{"compound": "Cd3Hg2SeTe4", "space_group": "R3m", "method": "TASK", "mh* (harmonic average over directions) [m_0]": 0.138}
{"compound": "rhombohedral Ba3LaO9Y3", "space_group": "R3, rhombohedral", "method": "GGA-PBEsol", "electron effective mass m* [m_0]": 0.45}
{"compound": "cubic Al2RuTi", "space_group": "F-43m, cubic", "method": "MS2", "calculated E_gap [eV]": 0.43}
{"compound": "tetragonal BCLa4Pd2Zn2", "space_group": "I4/mmm, tetragonal", "system": "+1.2% uniaxial strain along [100]", "method": "r2SCAN+SOC", "electronic density of states near the Fermi level (within about 0.2 eV) [states/eV per atom]": 0.583, "ΔE vs. the undeformed cell [meV atom⁻¹]": 0.562, "uniaxial stress σ (positive in tension) [GPa]": 0.639}
{"compound": "rhombohedral AgBa2Cu", "space_group": "R3m, rhombohedral", "method": "GGA-PBEsol", "Debye temperature ΘD from the average sound velocity [K]": 127.7}
{"compound": "Li7TaO6", "space_group": "R3", "system": "-1.2% uniaxial strain along [0001]", "method": "HSE", "calculated lowest direct bandgap [eV]": 6.346}
{"compound": "rhombohedral HgPb4Se2Te3", "space_group": "R3m, rhombohedral", "method": "r2SCAN-L", "ΔHf [eV per atom]": -0.45}
{"compound": "orthorhombic Ga5P4Sb", "space_group": "Imm2, orthorhombic", "system": "+1% biaxial strain in the (100) plane, other dimensions held", "method": "mBEEF", "calculated E_gap [eV]": 0.88}
{"compound": "orthorhombic CuIr2Zn4", "space_group": "Cmmm, orthorhombic", "method": "BLYP", "electronic density of states near the Fermi level (within about 0.2 eV) [states/eV per atom]": 0.240}
{"compound": "orthorhombic Ge2N2O", "space_group": "Imm2, orthorhombic", "method": "HSE", "calculated lowest direct bandgap [eV]": 4.635}
{"compound": "α-SnO", "space_group": "P4/nmm", "system": "-3% uniaxial strain along [110], other dimensions held", "method": "r²SCAN", "electronic density of states near the Fermi level (within about 0.2 eV) [states/eV per atom]": 0.048}
{"compound": "rhombohedral Pt3Sc4", "space_group": "R-3m, rhombohedral", "method": "GGA-PBEsol", "bulk elastic modulus [GPa]": 122}
{"compound": "orthorhombic BaCaMo4O8", "space_group": "Amm2, orthorhombic", "system": "+2.4% uniaxial strain along [001]", "method": "r2SCAN+SOC", "volume [Å³/atom]": 12.0}
{"compound": "α-BeBr2", "method": "rev-vdW-DF2", "lowest zone-centre optic mode frequency (negative when imaginary) [1/cm]": 55.10, "κl,avg (300 K) [W/(m·K)]": 2.721, "average κL at 300 K (isotopically pure) [W/(m·K)]": 2.751}
{"compound": "rhombohedral Nb4Rh", "space_group": "R-3m, rhombohedral", "method": "vdW-DF-C09", "electronic density of states near the Fermi level (within about 0.2 eV) [states/eV per atom]": 0.895}
{"compound": "hexagonal CN2Zr3", "space_group": "P-62m, hexagonal", "method": "PET-OMAD-S (machine-learned potential)", "remark": "without LO-TO splitting", "highest Γ-point phonon frequency [1/cm]": 505}